DFT results

Within HSE06, HfRhPtAl (space group I-4m2, No. 119) is found to have a density of states within about 0.4 eV of the Fermi level of 0.154 states/eV per atom.
InGa2NAs2 (space group P1, No. 1) was studied in HSE06, where its density of states within about 0.4 eV of the Fermi level equals 0.035 states/eV per atom.
Nb_Ta (next to 8 Co and 4 Ru) in Ta2Ru3Co3 (space group P-4m2, No. 115) (substituted fraction x = 1/8) was studied in PBEsol, where its density of states within about 0.4 eV of the Fermi level equals 1.103 states/eV per atom.
Within optB88-vdW, rutile VO2 (space group P42/mnm) is found to have a density of states within about 0.4 eV of the Fermi level of 0.539 states/eV per atom, a spin polarisation near the Fermi level of 83.26 % and a largest spin moment on one atom of 1.018 μB.
O_B in Mn2B (space group I4/mcm, No. 140) (with 12.5% oxygen) was studied in PBEsol+U, where its density of states within about 0.4 eV of the Fermi level equals 0.981 states/eV per atom.
Within AM05, Ir_Ru in KRuO3 (space group R-3m, No. 166) (substituted fraction x = 1/8) is found to have a density of states within about 0.4 eV of the Fermi level of 0.359 states/eV per atom.
V2GaC (space group P6_3/mmc, No. 194) was studied in LDA, where its density of states within about 0.4 eV of the Fermi level equals 0.542 states/eV per atom.
Within r2SCAN, V substituting for Ti in Ti2ZnN (space group P63/mmc) (1 in 16) is found to have a density of states within about 0.4 eV of the Fermi level of 0.503 states/eV per atom.
Within r2SCAN+D4+SOC, In5Te2Se2S (space group R3m) is found to have a density of states within about 0.4 eV of the Fermi level of 0.370 states/eV per atom.
Within HSE06, In substituting for Mg in Mg2Sc2Au3Zn (space group P-4m2) (1 in 8) is found to have a density of states within about 0.4 eV of the Fermi level of 0.390 states/eV per atom.
Neutral Se_Sb (site 1 of 2) in Sc5Sb4Se (space group Immm, No. 71) (calculated in a cell of 30 atoms) was studied in r2SCAN+SOC, where its density of states within about 0.4 eV of the Fermi level equals 0.354 states/eV per atom.
Within TM, La3CoBi (space group I4/mcm, No. 140) is found to have a density of states within about 0.4 eV of the Fermi level of 0.719 states/eV per atom.
Within v2-sregTM, As_Si (site 1 of 3) in ordered TiSi0.75Ge0.25 (space group P2/m, No. 10) (with 16.7% arsenic) is found to have a density of states within about 0.4 eV of the Fermi level of 0.601 states/eV per atom.
Within PBEsol, B substituting for C (next to 3 Hf and 3 V) in Hf2VC3 (space group P-3m1) (1 in 12) is found to have a density of states within about 0.4 eV of the Fermi level of 0.334 states/eV per atom.
Within MS0, Li_Cu in Hf4CuGaC2 (space group P-6m2, No. 187) (substituted fraction x = 1/4) is found to have a density of states within about 0.4 eV of the Fermi level of 0.482 states/eV per atom.
Ta7W5 (space group Cmmm, No. 65) was studied in BLYP, where its density of states within about 0.4 eV of the Fermi level equals 0.819 states/eV per atom.
Within HSE06, Al substituting for Zn (next to 1 W, 5 Zn and 8 Zr) in Zr4WZn3 (space group P4/mmm) (1 in 12) is found to have a density of states within about 0.4 eV of the Fermi level of 0.510 states/eV per atom.
Within r2SCAN, BaAgSn6 (space group P4/mmm, No. 123) is found to have a density of states within about 0.4 eV of the Fermi level of 0.391 states/eV per atom.
Neutral N_i in VB (space group Pnma, No. 62) (calculated in a cell of 32 atoms) was studied in PBEsol, where its density of states within about 0.4 eV of the Fermi level equals 0.353 states/eV per atom.
Mg4NiRhCo2Sb4 (space group I222) was studied in HSE06, where its density of states within about 0.4 eV of the Fermi level equals 0.264 states/eV per atom, its spin polarisation near the Fermi level equals 4.53 % and its largest spin moment on one atom equals 1.652 μB.
Within SG4, YRuPbSi (space group P2_1/m, No. 11) is found to have a density of states within about 0.4 eV of the Fermi level of 0.381 states/eV per atom.
Within HSE06, a neutral Pd vacancy in Ba4PdSeI2 (space group P2/m) (32-atom cell) is found to have a density of states within about 0.4 eV of the Fermi level of 0.642 states/eV per atom.
Within SOGGA, Hf2ZrTiSe8 (space group P2) is found to have a density of states within about 0.4 eV of the Fermi level of 0.217 states/eV per atom.
PuPt5 (space group F-43m, No. 216) was studied in HISS (remark: not the ground state), where its density of states within about 0.4 eV of the Fermi level equals 0.848 states/eV per atom, its spin polarisation near the Fermi level equals 44.70 % and its largest spin moment on one atom equals 4.679 μB.